Calculations on Au [Fm-3m] (in shear on (111) along [11-2], other stresses relaxed) with r2SCAN yield a change in volume when sheared to 1.4% strain of 0.0 %, a change in volume when sheared to 3.5% strain of 0.0 %, a change in volume when sheared to 7% strain of 0.1 %, a change in volume when sheared to 8.8% strain of 0.1 %, a change in volume when sheared to 10.5% strain of 0.2 % and a change in volume when sheared to 14% strain of 0.3 %.
With r2SCAN, we obtain for SiC (carborundum) [P6₃mc] (polytype 4H, shear plane (112̄2), shear direction [112̄3̄], other σ_ij = 0) a change in volume when sheared to 21% strain of 0.8 %, a change in volume when sheared to 24.5% strain of 1.3 %, a change in volume when sheared to 28% strain of 2.0 %, a change in volume when sheared to 29.8% strain of 2.2 %, a change in volume when sheared to 31.5% strain of 2.4 % and a change in volume when sheared to 33.2% strain of 2.0 %.
Calculations on C [Fd-3m] (under a constant hydrostatic pressure of 8 GPa, in tension along [100], other stresses relaxed, stress and strain counted from the hydrostatic state) with r2SCAN yield a volumetric strain at a tensile strain of 45% of 54.1 %.
With r2SCAN, we obtain for TiN [Fm-3m] (in tension along [111], other stresses relaxed) (remark: past the first instability in r2SCAN) a volumetric strain at a tensile strain of 47.5% of 34.5 %.
Calculations on Ga₂O₃ (gallia) [C2/m] (β-Ga₂O₃ prototype, setting b < c < a, β = 104°, shear in the (001)[010] slip system, other σ_ij = 0) with r2SCAN yield a change in volume when sheared to 1.4% strain of 0.0 %, a change in volume when sheared to 3.5% strain of 0.1 %, a change in volume when sheared to 7% strain of 0.3 %, a change in volume when sheared to 8.8% strain of 0.5 %, a change in volume when sheared to 9.4% strain of 0.7 % and a change in volume when sheared to 10.5% strain of 1.0 %.
Calculations on Ta [Im-3m] (in shear on (123) along [11-1], other stresses relaxed) with r2SCAN yield a change in volume when sheared to 1.4% strain of 0.0 %, a change in volume when sheared to 3.5% strain of 0.0 %, a change in volume when sheared to 7% strain of 0.2 %, a change in volume when sheared to 8.8% strain of 0.2 %, a change in volume when sheared to 9.6% strain of 0.3 % and a change in volume when sheared to 10.5% strain of 0.3 %.
With r2SCAN, we obtain for Rh (metallic rhodium) [Fm3̄m] (under (001)[100] shear, all other stress components relaxed) a change in volume when sheared to 15.8% strain of 2.1 % and a change in volume when sheared to 17.5% strain of 2.5 %.
With r2SCAN, we obtain for Ge [Fd-3m] (in tension along [221], other stresses relaxed) a volumetric strain at a tensile strain of 15% of 10.1 %, a volumetric strain at a tensile strain of 17.5% of 11.4 %, a volumetric strain at a tensile strain of 20% of 12.1 %, a volumetric strain at a tensile strain of 22.5% of 13.2 %, a volumetric strain at a tensile strain of 25% of 13.8 % and a volumetric strain at a tensile strain of 27.5% of 19.7 %.
Calculations on LiTaO₃ (lithium metatantalate) [R3c] (LiNbO₃ structure, under uniaxial tensile stress along [21̄1̄0]) with r2SCAN yield a volumetric strain at a tensile strain of 10% of 8.0 %, a volumetric strain at a tensile strain of 12.5% of 10.3 % and a volumetric strain at a tensile strain of 15% of 12.5 %.
With r2SCAN, we obtain for InP (indium(III) phosphide) [F4̄3m] (compressive loading in the [110] direction, uniaxial stress state) (remark: past the first instability in r2SCAN) a ΔV/V_0 at a compressive strain of 14% of -7.8 %, a ΔV/V_0 at a compressive strain of 16% of -9.2 %, a ΔV/V_0 at a compressive strain of 18% of -10.2 %, a ΔV/V_0 at a compressive strain of 19% of -10.6 %, a ΔV/V_0 at a compressive strain of 20% of -10.5 % and a ΔV/V_0 at a compressive strain of 20.5% of -10.6 %.
With r2SCAN, we obtain for Mo (molybdenum) [Im3̄m] (sheared along [1̄1̄1] on the (112) plane with hydrostatic pressure held at 8 GPa, remaining stresses relaxed, stress and strain referenced to the hydrostatically compressed crystal) a change in volume when sheared to 1.4% strain of 0.0 %, a change in volume when sheared to 3.5% strain of 0.1 %, a change in volume when sheared to 7% strain of 0.2 %, a change in volume when sheared to 10.5% strain of 0.4 %, a change in volume when sheared to 14% strain of 0.7 % and a change in volume when sheared to 17.5% strain of 1.0 %.
Calculations on Si (elemental silicon) [Fd3̄m] (under equibiaxial tensile strain in the (100) plane, relaxed along the normal) with r2SCAN yield a dilatation (V − V_0)/V_0 at ε_biaxial = 19.5% of 9.0 % and a dilatation (V − V_0)/V_0 at ε_biaxial = 20% of 3.6 %.